Relaxed structures from a DFT study of an adlayer of CO on Al/Cu-terminated θ-CuAl2(101)

They can include metastable forms and reference structures, such as a clean host or a free molecule. Learned potentials proposed many of the starting structures, and made any amorphous part.

A slab (Al48C24Cu24O24), relaxed in rev-vdW-DF2 with the first 30 atoms held:
120
Lattice="12.0884 0 0 -3.0221 11.6434 0 0 0 25" pbc="T T F"
Al 3.979 2.763 6
Al 10.023 2.763 6
Al 0.957 6.644 6
Al 7.001 6.644 6
Al -2.065 10.525 6
Al 3.979 10.525 6
Cu 0 1.254 6.348
Cu 6.044 1.254 6.348
Cu 3.022 5.135 6.348
Cu 9.066 5.135 6.348
Cu 0 9.016 6.348
Cu 6.044 9.016 6.348
Al 0.957 3.626 6.696
Al 7.001 3.626 6.696
Al 3.979 7.507 6.696
Al 10.023 7.507 6.696
Al 0.957 11.388 6.696
Al 7.001 11.388 6.696
Al 2.065 1.235 7.896
Al 8.11 1.235 7.896
Al -0.957 5.116 7.896
Al 5.088 5.116 7.896
Al 2.065 8.997 7.896
Al 8.11 8.997 7.896
Cu 3.022 3.607 8.244
Cu 9.066 3.607 8.244
Cu 0 7.488 8.244
Cu 6.044 7.488 8.244
Cu 3.022 11.369 8.244
Cu 9.066 11.369 8.244
Al 5.08 2.085 8.6
Al 11.11 2.095 8.574
Al 8.037 5.947 8.594
Al 2.001 5.959 8.571
Al -1.044 9.818 8.563
Al 5.03 9.776 8.555
Al 0.953 3.582 9.664
Al 3.947 7.424 9.676
Al 9.944 7.488 9.685
Al 0.943 11.312 9.669
Al 7.003 11.354 9.672
Al 7.056 3.548 9.763
Cu 2.965 9.721 10.146
Cu 9.068 2.065 10.226
Cu 8.956 9.829 10.221
Al 7.293 0.212 10.273
Cu 3.051 2.034 10.262
Al 4.102 4.294 10.333
Cu 5.967 5.913 10.328
Cu -0.131 5.955 10.321
Al 1.181 0.377 10.436
Al 10.129 4.295 10.367
Al 7.084 8.148 10.478
Al 1.034 8.157 10.486
C 1.934 3.53 11.458
O 2.831 4.764 11.564
C 4.777 7.372 11.569
C -1.292 7.494 11.563
Al 5.227 1.72 11.669
Al 11.065 1.867 11.711
C 8.074 3.432 11.659
O 8.9 4.694 11.691
O 5.742 8.481 11.742
O -0.328 8.592 11.682
Cu 6.042 4.048 11.943
Cu 3.286 0.189 11.997
Cu 9.087 0.364 12.016
Cu 0.02 4.119 12.005
Cu 2.944 8.066 12.092
Cu 8.924 8.157 12.14
C 7.004 0.707 12.237
Al -1.36 10.016 12.284
Al 2.103 10.433 12.323
C 0.613 0.958 12.405
Al 1.715 5.969 12.44
Al 7.747 5.974 12.413
Al 4.831 9.936 12.393
Al 7.921 10.592 12.419
Al 4.785 5.856 12.856
Al -1.217 6.046 12.886
Al 2.079 2.302 12.995
O 3.573 11.212 13.113
O -2.624 11.336 13.114
Al 7.645 2.319 13.277
C 4.895 2.874 13.342
C 11.069 3.562 13.425
O 3.618 3.018 13.727
C 2.021 8.921 13.691
C 8.021 8.948 13.73
C 3.259 0.318 13.877
C 3.107 5.78 14.14
C 9.134 6.011 14.098
C 0.289 6.237 14.236
C 6.274 6.162 14.219
C -1.195 9.261 14.221
O 10.295 3.369 14.302
C 4.919 9.213 14.339
C 5.962 2.807 14.393
C 8.915 1.213 14.485
O 1.826 8.664 14.822
C 1.32 2.805 14.916
O 7.864 8.738 14.878
O 3.463 0.116 15.004
O 3.03 5.913 15.304
O 9.061 6.212 15.256
O -1.22 9.005 15.332
O 9.371 0.632 15.363
O 0.465 6.128 15.391
O 6.491 6.11 15.366
O 4.874 8.938 15.441
O 5.744 2.966 15.584
O 0.948 2.99 15.971
O -2.725 11.572 16.41
C 6.245 0.001 16.672
C 8.213 3.533 16.835
C 8.812 11.096 17.281
O 5.615 0.134 17.604
O 7.942 3.996 17.834
C 2.527 8.063 17.895
O 1.619 7.453 18.194

A slab (Al48C24Cu24O24), relaxed in rev-vdW-DF2 with the first 30 atoms held:
120
Lattice="12.0884 0 0 -3.0221 11.6434 0 0 0 25" pbc="T T F"
Al 3.979 2.763 6
Al 10.023 2.763 6
Al 0.957 6.644 6
Al 7.001 6.644 6
Al -2.065 10.525 6
Al 3.979 10.525 6
Cu 0 1.254 6.348
Cu 6.044 1.254 6.348
Cu 3.022 5.135 6.348
Cu 9.066 5.135 6.348
Cu 0 9.016 6.348
Cu 6.044 9.016 6.348
Al 0.957 3.626 6.696
Al 7.001 3.626 6.696
Al 3.979 7.507 6.696
Al 10.023 7.507 6.696
Al 0.957 11.388 6.696
Al 7.001 11.388 6.696
Al 2.065 1.235 7.896
Al 8.11 1.235 7.896
Al -0.957 5.116 7.896
Al 5.088 5.116 7.896
Al 2.065 8.997 7.896
Al 8.11 8.997 7.896
Cu 3.022 3.607 8.244
Cu 9.066 3.607 8.244
Cu 0 7.488 8.244
Cu 6.044 7.488 8.244
Cu 3.022 11.369 8.244
Cu 9.066 11.369 8.244
Al 5.057 2.083 8.583
Al 11.14 2.122 8.624
Al 2.02 5.951 8.565
Al 8.053 5.97 8.581
Al -0.997 9.841 8.553
Al 5.04 9.827 8.557
Al 7.003 3.56 9.683
Al 10.03 7.424 9.722
Al 3.903 7.486 9.681
Al 7.016 11.312 9.665
Al 0.917 11.342 9.808
Al 1.021 3.626 9.877
Cu 2.958 9.851 10.122
Cu 2.988 2.062 10.189
Cu -0.031 5.923 10.164
Cu 5.955 5.939 10.221
Cu 9.082 9.766 10.198
Cu 9.078 2.034 10.27
Al 0.937 8.245 10.291
Al 7.138 0.414 10.438
Al 1.007 0.471 10.409
Al 4.038 4.338 10.373
Al 10.181 4.378 10.413
Al 6.927 8.27 10.54
C 7.952 3.477 11.528
C 2.025 3.701 11.739
O 8.856 4.647 11.653
C 4.507 7.43 11.654
Al 4.868 1.997 11.764
Al 11.054 2.092 11.85
O 2.915 4.95 11.768
Cu 9.259 0.116 11.917
Cu 6.018 4.173 11.924
O 5.564 8.443 11.856
Al -1.018 9.736 11.858
Cu 9.026 8.12 12.008
Cu 2.712 8.271 11.97
Cu 2.928 0.426 12.089
Cu -0.036 4.336 12.135
Al 7.785 6.041 12.131
C 6.4 0.919 12.314
Al 1.413 6.229 12.287
C 0.664 8.618 12.304
Al 4.513 9.971 12.275
C 0.682 1.03 12.366
Al 8.215 10.528 12.367
Al 1.598 10.429 12.71
Al 7.936 2.062 12.89
Al 4.338 5.902 12.944
O 3.189 11.31 13.023
O 0.223 7.538 13.167
O 0.183 0.048 13.268
Al 1.706 2.521 13.294
Al -1.478 6.893 13.274
C 8.038 8.857 13.581
C 5.282 4.172 13.708
C 6.362 11.476 13.727
C 9.861 2.521 13.757
C 3.332 1.332 13.873
C -0.622 5.04 13.893
C -1.271 10.186 13.865
C 8.237 5.508 14.13
C 2.649 6.412 14.069
C 4.502 9.388 14.259
C 5.409 6.575 14.608
O 5.482 3.615 14.743
O 7.668 8.529 14.654
O 3.991 1.066 14.835
C 1.564 10.038 14.805
C 7.261 1.852 14.916
O 10.235 2.462 14.873
C 2.376 3.769 14.905
O 6.516 11.347 14.887
O -0.429 4.694 15.016
O -1.272 10.226 15.022
O 2.338 6.84 15.131
C 0.692 1.749 15.197
O 8.171 5.087 15.201
C -1.699 7.354 15.353
O 4.489 9.349 15.402
O 5.551 6.564 15.748
O 6.981 1.273 15.853
O 2.846 3.909 15.939
O 1.52 9.67 15.876
O 0.644 1.257 16.219
O 10.072 7.195 16.433
C 8.055 9.996 17.432
O 7.005 10.015 17.86
C 3.787 0.627 17.991
O 3.255 1.591 18.262

A slab (Al48C24Cu24O24), relaxed in rev-vdW-DF2 with the first 30 atoms held:
120
Lattice="12.0884 0 0 -3.0221 11.6434 0 0 0 25" pbc="T T F"
Al 3.979 2.763 6
Al 10.023 2.763 6
Al 0.957 6.644 6
Al 7.001 6.644 6
Al -2.065 10.525 6
Al 3.979 10.525 6
Cu 0 1.254 6.348
Cu 6.044 1.254 6.348
Cu 3.022 5.135 6.348
Cu 9.066 5.135 6.348
Cu 0 9.016 6.348
Cu 6.044 9.016 6.348
Al 0.957 3.626 6.696
Al 7.001 3.626 6.696
Al 3.979 7.507 6.696
Al 10.023 7.507 6.696
Al 0.957 11.388 6.696
Al 7.001 11.388 6.696
Al 2.065 1.235 7.896
Al 8.11 1.235 7.896
Al -0.957 5.116 7.896
Al 5.088 5.116 7.896
Al 2.065 8.997 7.896
Al 8.11 8.997 7.896
Cu 3.022 3.607 8.244
Cu 9.066 3.607 8.244
Cu 0 7.488 8.244
Cu 6.044 7.488 8.244
Cu 3.022 11.369 8.244
Cu 9.066 11.369 8.244
Al -1.068 9.779 8.543
Al 5.103 2.089 8.561
Al 11.132 2.115 8.588
Al 1.968 5.955 8.588
Al 8.051 5.953 8.592
Al 5.024 9.794 8.56
Al 0.924 11.312 9.575
Al 7.122 3.524 9.742
Al 0.997 3.598 9.748
Al 9.932 7.45 9.74
Al 3.879 7.456 9.671
Al 7.018 11.348 9.718
Cu 3.061 2.005 10.211
Cu 5.901 5.906 10.159
Cu 2.905 9.766 10.215
Cu 8.985 9.809 10.193
Al 7.319 0.199 10.321
Cu 9.143 2.03 10.318
Al 4.193 4.182 10.345
Cu -0.141 5.981 10.288
Al 1.161 0.392 10.425
Al 0.88 8.32 10.447
Al 10.202 4.257 10.47
Al 6.939 8.284 10.454
C 2.092 3.536 11.545
Al 5.231 1.742 11.573
O 2.96 4.8 11.579
C 4.641 7.212 11.561
C -1.288 7.282 11.611
C 8.09 3.475 11.655
O 8.931 4.751 11.777
O 5.648 8.303 11.815
O -0.391 8.478 11.804
Cu 3.373 0.084 11.897
Cu 6.086 3.999 11.89
Al 7.602 6.043 11.904
Al 10.997 1.961 11.988
Cu 0.082 4.132 12.042
Cu 9.145 0.203 12.085
Al 1.62 6 12.1
Cu 2.841 8.14 12.063
Cu 8.861 8.197 12.053
C 6.928 0.739 12.245
C 0.595 0.954 12.328
Al -1.358 9.986 12.287
Al 4.785 9.813 12.443
Al 7.915 10.385 12.65
Al 4.439 5.757 12.945
Al 1.995 10.372 12.85
Al 2.043 2.192 12.964
O -2.618 11.324 13.032
O 3.572 11.238 13.113
Al 7.804 2.296 13.215
Al 10.362 6.308 13.281
C 6.45 5.311 13.527
C 3.677 1.049 13.567
C 1.802 8.127 13.58
C -0.49 4.737 13.84
C 8.556 7.246 13.789
C 11.069 1.898 14.013
C 4.122 3.878 14.035
C 8.946 0.843 14.112
C 2.41 5.645 14.055
C -0.996 9.918 14.348
C 4.925 9.241 14.467
O 6.843 4.883 14.593
O 1.122 8.092 14.551
O 4.213 0.946 14.653
C 8.932 3.684 14.739
C 4.718 6.861 14.743
O 7.884 7.488 14.753
O -0.15 4.398 14.932
C 7.9 10.155 14.873
C 6.74 2.159 15.049
C 1.795 2.57 15.034
C 1.976 10.522 15.05
O 9.071 0.26 15.135
O 11.465 1.681 15.08
O 4.535 3.649 15.102
C -1.226 7.186 15.085
O 2.118 5.628 15.19
O -0.896 10.295 15.426
O 4.949 9.5 15.588
O 9.276 3.819 15.821
O 4.814 6.632 15.869
O 8.254 10.082 15.948
O 6.617 1.808 16.124
O 2.013 2.521 16.146
O -1.3 7.215 16.227
O 2.228 10.425 16.154

A slab (Al48C24Cu24O24), relaxed in rev-vdW-DF2 with the first 30 atoms held:
120
Lattice="12.0884 0 0 -3.0221 11.6434 0 0 0 25" pbc="T T F"
Al 3.979 2.763 6
Al 10.023 2.763 6
Al 0.957 6.644 6
Al 7.001 6.644 6
Al -2.065 10.525 6
Al 3.979 10.525 6
Cu 0 1.254 6.348
Cu 6.044 1.254 6.348
Cu 3.022 5.135 6.348
Cu 9.066 5.135 6.348
Cu 0 9.016 6.348
Cu 6.044 9.016 6.348
Al 0.957 3.626 6.696
Al 7.001 3.626 6.696
Al 3.979 7.507 6.696
Al 10.023 7.507 6.696
Al 0.957 11.388 6.696
Al 7.001 11.388 6.696
Al 2.065 1.235 7.896
Al 8.11 1.235 7.896
Al -0.957 5.116 7.896
Al 5.088 5.116 7.896
Al 2.065 8.997 7.896
Al 8.11 8.997 7.896
Cu 3.022 3.607 8.244
Cu 9.066 3.607 8.244
Cu 0 7.488 8.244
Cu 6.044 7.488 8.244
Cu 3.022 11.369 8.244
Cu 9.066 11.369 8.244
Al 5.088 2.084 8.506
Al 8.046 5.917 8.526
Al -1.02 9.8 8.494
Al 5.094 9.829 8.546
Al 11.076 2.019 8.577
Al 1.984 5.994 8.563
Al 7.074 3.401 9.746
Al 0.923 3.618 9.655
Al 3.917 7.429 9.723
Al 9.975 7.425 9.692
Al 7.004 11.263 9.732
Al 1.02 11.449 9.71
Cu 2.887 2.103 10.002
Cu 5.891 5.874 10.132
Cu 3.145 9.815 10.113
Cu 9.066 9.77 10.145
Cu -0.162 5.927 10.195
Cu 9.103 1.863 10.331
Al 4.401 3.964 10.342
Al 10.343 4.046 10.424
Al 1.439 0.202 10.54
Al 6.926 8.289 10.473
Al 0.786 8.867 10.599
Al 7.035 0.472 10.941
Al 8.039 5.926 11.232
C 2.124 3.49 11.416
O 3.07 4.686 11.429
C 0.226 10.853 11.516
C 7.392 2.467 11.562
Al 1.798 6.082 11.567
C -1.222 7.121 11.578
C 4.634 7.021 11.679
Al 11.133 1.79 11.83
O 9.361 4.791 11.893
O 5.686 8.05 11.936
Cu 2.816 8.194 11.94
O -0.398 8.281 11.908
Cu 3.709 1.204 11.957
Cu 0.262 4.119 12.033
Cu 6.269 4.3 11.971
Cu 8.96 8.111 11.957
Al 4.831 9.683 11.996
Cu 6.281 11.624 12.084
C 0.749 0.887 12.319
O 6.052 0.222 12.543
Al -1.231 9.851 12.476
Al 8.174 10.313 12.658
Al 5.947 2.007 12.913
Al 8.591 3.396 12.918
Al 1.911 2.328 13.043
Al 4.295 5.37 12.96
Al 1.617 10.836 12.977
Al 10.301 5.985 13.127
O -2.394 11.285 13.111
C 1.861 8.857 13.541
C 2.301 5.851 13.648
C 8.498 7.127 13.617
C 3.983 2.153 13.741
C 8.747 0.259 13.842
C 10.158 2.346 13.75
C 6.993 4.52 13.783
C -0.347 4.611 13.826
C 4.462 9.382 13.985
C 4.032 3.585 14.142
O 7.713 7.368 14.472
C 9.367 4.638 14.593
O 1.476 8.453 14.583
C -1.077 9.65 14.562
O 1.961 6.051 14.748
C 7.888 9.978 14.727
O 10.692 2.003 14.754
O 6.682 4.977 14.841
O 3.958 1.339 14.945
C 6.685 2.159 14.861
O 0.071 4.281 14.888
C -1.077 7.06 14.865
C 1.273 11.615 14.855
O 8.538 0.151 14.976
C 4.725 6.18 14.965
C 1.433 2.225 15.142
O 4.335 9.337 15.122
O 4.04 3.911 15.338
O -1.242 9.884 15.668
O 9.306 4.61 15.757
O 7.589 10.078 15.82
O 4.808 6.754 15.94
O 1.396 11.035 15.906
O 6.869 2.308 15.974
O -0.96 6.917 15.995
O 1.245 1.928 16.216

A slab (Al48C27Cu24O27), relaxed in rev-vdW-DF2 with the first 30 atoms held:
126
Lattice="12.0884 0 0 -3.0221 11.6434 0 0 0 25" pbc="T T F"
Al 3.979 2.763 6
Al 10.023 2.763 6
Al 0.957 6.644 6
Al 7.001 6.644 6
Al -2.065 10.525 6
Al 3.979 10.525 6
Cu 0 1.254 6.348
Cu 6.044 1.254 6.348
Cu 3.022 5.135 6.348
Cu 9.066 5.135 6.348
Cu 0 9.016 6.348
Cu 6.044 9.016 6.348
Al 0.957 3.626 6.696
Al 7.001 3.626 6.696
Al 3.979 7.507 6.696
Al 10.023 7.507 6.696
Al 0.957 11.388 6.696
Al 7.001 11.388 6.696
Al 2.065 1.235 7.896
Al 8.11 1.235 7.896
Al -0.957 5.116 7.896
Al 5.088 5.116 7.896
Al 2.065 8.997 7.896
Al 8.11 8.997 7.896
Cu 3.022 3.607 8.244
Cu 9.066 3.607 8.244
Cu 0 7.488 8.244
Cu 6.044 7.488 8.244
Cu 3.022 11.369 8.244
Cu 9.066 11.369 8.244
Al 4.966 2 8.607
Al 11.07 2.06 8.575
Al 2.023 5.945 8.598
Al 8.062 5.964 8.594
Al -0.958 9.847 8.637
Al 5.088 9.816 8.562
Al 6.92 3.547 9.58
Al 0.958 3.568 9.669
Al 3.986 7.474 9.656
Al 10.046 7.45 9.734
Al 7.003 11.323 9.668
Al 0.928 11.356 9.974
Cu 2.991 9.773 10.12
Cu 2.894 2.021 10.226
Al 1.129 0.374 10.305
Cu 9.031 1.947 10.26
Cu -0.039 5.893 10.318
Cu 5.931 5.897 10.331
Cu 9.085 9.762 10.3
Al 7.368 0.15 10.419
Al 4.201 4.126 10.407
Al 10.284 4.11 10.382
Al 1.306 8.008 10.412
Al 7.29 8.051 10.423
C 7.888 3.434 11.344
C 8.005 11.209 11.406
O 8.846 4.541 11.47
C -1.001 7.302 11.542
C 4.837 7.543 11.492
O -0.092 0.802 11.575
C 1.985 3.33 11.575
O 2.876 4.556 11.603
O -0.043 8.426 11.605
O 5.954 8.558 11.582
O 6.314 1.003 11.893
Cu 0.097 3.98 11.945
Al 4.572 1.763 12.052
Cu 6.016 4.031 12.111
Al 7.886 5.928 12.12
Al -0.589 10.07 12.115
C 0.823 11.46 12.124
Al 1.903 5.978 12.246
Cu 9.215 7.924 12.175
Cu 3.081 8.361 12.223
Cu 9.331 0.211 12.28
Al 2.687 10.876 12.434
Al 7.746 1.955 12.585
Al 5.199 9.775 12.673
Al 11.043 1.956 12.754
Al 5.194 6.261 12.931
Al 9.045 10.447 12.869
C 10.782 4.225 13.215
Al -1.283 6.256 13.272
Al 1.741 2.631 13.474
O 10.062 3.318 13.763
C 3.357 5.816 13.932
C 8.584 8.671 13.868
Cu 3.369 0.065 14.011
C 3.834 2.213 14.014
C 5.779 4.357 13.957
C 8.25 5.444 14.04
C 0.645 6.281 14.009
C 2.533 8.581 13.984
C 9.513 0.211 14.135
C -0.514 9.413 14.109
C 0.234 1.424 14.241
C 3.215 11.365 14.391
C 0.332 0.004 14.526
C 7.462 2.179 14.563
C 5.767 7.28 14.639
C 5.458 9.036 14.576
O 8.481 8.428 15.015
O 4.205 2.414 15.135
O 5.736 4.343 15.119
O 3.245 5.708 15.091
O 2.333 8.66 15.12
O 8.255 5.377 15.192
O 0.924 6.335 15.155
O -0.737 9.039 15.178
O 9.502 0.27 15.291
C 1.159 3.24 15.361
O 0.209 2.188 15.452
O 3.293 11.24 15.537
C -1.649 6.581 15.618
O -2.564 11.161 15.646
O 7.458 2.299 15.697
O 6.059 6.889 15.713
O 5.33 9.501 15.659
C 0.174 11.637 15.891
O 1.349 3.938 16.312
O -1.626 6.586 16.746
O 0.196 11.599 17.021
C 10.166 3.296 17.283
C 1.75 7.289 18.042
O 10.274 2.566 18.143
O 2.801 6.869 18.102

A slab (Al48C27Cu24O27), relaxed in rev-vdW-DF2 with the first 30 atoms held:
126
Lattice="12.0884 0 0 -3.0221 11.6434 0 0 0 25" pbc="T T F"
Al 3.979 2.763 6
Al 10.023 2.763 6
Al 0.957 6.644 6
Al 7.001 6.644 6
Al -2.065 10.525 6
Al 3.979 10.525 6
Cu 0 1.254 6.348
Cu 6.044 1.254 6.348
Cu 3.022 5.135 6.348
Cu 9.066 5.135 6.348
Cu 0 9.016 6.348
Cu 6.044 9.016 6.348
Al 0.957 3.626 6.696
Al 7.001 3.626 6.696
Al 3.979 7.507 6.696
Al 10.023 7.507 6.696
Al 0.957 11.388 6.696
Al 7.001 11.388 6.696
Al 2.065 1.235 7.896
Al 8.11 1.235 7.896
Al -0.957 5.116 7.896
Al 5.088 5.116 7.896
Al 2.065 8.997 7.896
Al 8.11 8.997 7.896
Cu 3.022 3.607 8.244
Cu 9.066 3.607 8.244
Cu 0 7.488 8.244
Cu 6.044 7.488 8.244
Cu 3.022 11.369 8.244
Cu 9.066 11.369 8.244
Al 11.028 2.023 8.607
Al 5.045 2.069 8.585
Al 2.02 5.943 8.56
Al 8.077 5.962 8.618
Al -0.993 9.812 8.595
Al 5.074 9.839 8.593
Al 0.928 3.544 9.665
Al 6.976 3.551 9.742
Al 3.966 7.481 9.701
Al 0.971 11.355 9.724
Al 10.034 7.44 9.796
Al 7.043 11.314 9.855
Cu -0.082 5.893 10.206
Cu 2.968 2.045 10.296
Al 4.237 4.194 10.344
Cu 5.959 5.952 10.261
Al 1.246 8.047 10.292
Cu 2.999 9.739 10.264
Cu 9.044 9.745 10.271
Al 1.254 0.298 10.356
Cu 9.01 1.983 10.393
Al 10.231 4.168 10.372
Al 7.427 0.134 10.454
Al 7.231 8.102 10.469
O 2.814 4.672 11.439
C 1.92 3.472 11.511
O 8.833 4.631 11.47
C 4.952 7.328 11.52
O -0.004 8.465 11.546
C 2.071 11.106 11.47
O 6.063 0.617 11.569
O -0.022 0.66 11.609
C 7.94 3.409 11.565
C -0.908 7.23 11.567
C 8.141 11.081 11.625
O 5.89 8.49 11.685
Al -1.068 9.87 11.893
Al 4.97 1.989 11.99
Cu -0.003 4.098 11.997
Al 1.68 6.009 11.977
Cu 3.141 0.334 12.134
Al 7.867 6.029 12.075
Al 10.939 1.966 12.165
Cu 5.955 4.188 12.162
Cu 3.032 8.033 12.183
Cu 9.181 8.037 12.255
Cu 9.208 0.192 12.364
Al 4.887 9.776 12.562
C 4.262 4.507 13.171
C 10.637 4.546 13.211
Al 4.527 6.497 13.346
Al 1.573 10.473 13.334
Al 1.851 2.834 13.429
Al 8.08 2.948 13.506
Al -1.089 6.577 13.502
Al 7.98 10.47 13.559
O 3.514 3.676 13.743
C 6.883 5.448 13.701
C -1.697 9.442 13.695
O 9.828 3.772 13.795
C 2.506 0.942 13.857
C 0.823 5.847 13.926
C 2.203 8.575 13.876
C -0.172 1.993 14.019
C 6.048 2.158 14.037
C 8.118 8.433 14.011
C 8.852 1.115 14.082
O 6.083 6.451 14.169
O -2.43 10.456 14.223
C 3.421 10.852 14.235
C 5.531 9.125 14.424
C -1.218 8.362 14.56
C 7.233 4.418 14.678
O 2.529 0.661 15.027
O 1.326 5.568 14.978
O 8.1 7.844 15.025
O 2.164 8.189 15.007
O 5.516 2.078 15.074
O 9.058 0.954 15.246
O -0.344 1.891 15.186
O 3.748 11.074 15.333
C 3.869 6.499 15.435
C 0.853 10.625 15.444
O 5.499 9.021 15.573
C 7.675 10.945 15.664
C 1.868 3.145 15.75
O -1.164 8.415 15.788
O 6.995 4.441 15.874
C 10.31 5.859 15.89
O 3.854 6.197 16.526
O 0.963 10.484 16.565
O 2.084 3.334 16.843
O 7.759 10.783 16.783
O 10.019 5.481 16.916
C 7.736 2.073 17.976
O 8.763 2.543 18.08

A slab (Al48C27Cu24O27), relaxed in rev-vdW-DF2 with the first 30 atoms held:
126
Lattice="12.0884 0 0 -3.0221 11.6434 0 0 0 25" pbc="T T F"
Al 3.979 2.763 6
Al 10.023 2.763 6
Al 0.957 6.644 6
Al 7.001 6.644 6
Al -2.065 10.525 6
Al 3.979 10.525 6
Cu 0 1.254 6.348
Cu 6.044 1.254 6.348
Cu 3.022 5.135 6.348
Cu 9.066 5.135 6.348
Cu 0 9.016 6.348
Cu 6.044 9.016 6.348
Al 0.957 3.626 6.696
Al 7.001 3.626 6.696
Al 3.979 7.507 6.696
Al 10.023 7.507 6.696
Al 0.957 11.388 6.696
Al 7.001 11.388 6.696
Al 2.065 1.235 7.896
Al 8.11 1.235 7.896
Al -0.957 5.116 7.896
Al 5.088 5.116 7.896
Al 2.065 8.997 7.896
Al 8.11 8.997 7.896
Cu 3.022 3.607 8.244
Cu 9.066 3.607 8.244
Cu 0 7.488 8.244
Cu 6.044 7.488 8.244
Cu 3.022 11.369 8.244
Cu 9.066 11.369 8.244
Al 5.066 2.082 8.535
Al 11.079 2.059 8.594
Al 8.048 5.922 8.628
Al 1.966 5.956 8.56
Al -1.056 9.764 8.576
Al 5.05 9.827 8.572
Al 0.861 3.641 9.642
Al 3.903 7.488 9.59
Al 0.949 11.272 9.672
Al 7.074 11.277 9.692
Al 7.006 3.562 9.76
Al 10.011 7.401 9.778
Cu 2.845 2.045 10.169
Cu 2.989 9.787 10.212
Al 1.264 0.177 10.342
Cu 9.066 1.972 10.262
Cu -0.135 5.92 10.318
Cu 5.966 5.885 10.292
Cu 9.014 9.685 10.271
Al 7.408 0.147 10.448
Al 4.117 4.306 10.37
Al 10.182 4.197 10.456
Al 7.229 8.007 10.508
Al 1.194 8.052 10.462
Al 4.994 1.986 11.262
C 4.859 7.389 11.344
C 1.592 10.536 11.448
C 1.79 3.646 11.452
O 2.805 4.751 11.55
O 0.001 0.679 11.572
C 7.97 3.338 11.585
C -1.026 7.288 11.611
O -0.209 8.511 11.571
O 5.809 8.527 11.569
C 8.239 11.08 11.565
O 8.887 4.5 11.752
O 6.449 1.063 11.856
Cu 3.224 0.319 12.012
Cu 6.319 11.596 12.002
Al 10.963 2.03 12.074
Cu 3.026 7.98 12.118
Cu 6.029 4.034 12.211
Cu -0.027 4.184 12.178
Cu 9.091 7.861 12.175
Al 7.874 5.794 12.513
Al 1.821 5.933 12.554
Al 2.205 2.264 12.774
Al 5.061 6.132 12.822
Al 4.98 9.608 12.798
Al 7.812 1.901 12.933
Al 0.659 9.47 12.87
Al 2.72 11.329 12.917
Al 8.28 9.893 13.157
Al -1.103 6.709 13.508
C 9.757 1.242 13.647
C 10.862 4.634 13.701
C -0.417 11.147 13.691
C 0.426 2.114 13.849
C 3.254 9.012 13.883
C 5.623 3.876 14.038
O 2.111 9.928 14.014
C 3.384 5.861 14.081
C 6.487 9.5 14.149
C 7.348 0.125 14.211
C 9.37 7.811 14.19
C 5.037 0.982 14.397
C 5.911 7.145 14.358
C 2.729 3.189 14.518
C 8.142 5.248 14.515
C 0.663 6.048 14.454
C -0.304 8.508 14.498
O 10.382 3.968 14.557
O 10.059 0.842 14.735
C 7.862 2.72 14.83
O -0.774 11.435 14.78
O 0.145 2.071 14.986
O 5.412 3.997 15.175
C 3.611 8.707 15.152
C 8.799 10.629 15.23
O 3.405 5.897 15.262
O 8.905 8.022 15.272
O 6.588 9.759 15.322
O 4.654 11.497 15.313
O 4.7 1.234 15.465
O 6.061 7.03 15.502
O 8.098 5.445 15.644
O 0.964 5.851 15.57
O -0.333 8.784 15.64
O 2.656 3.239 15.659
O 7.967 2.565 15.961
O 3.882 8.5 16.258
O 9.094 10.917 16.282
C -1.519 6.25 17.083
C 1.439 10.502 17.522
O -1.573 6.35 18.211
O 0.667 10.678 18.332
